{"compound": "Hf5TaVC3", "space_group": "P3m1, no. 156", "system": "at 1.5 GPa", "method": "vdW-DF2", "computed band gap [eV]": 0.00}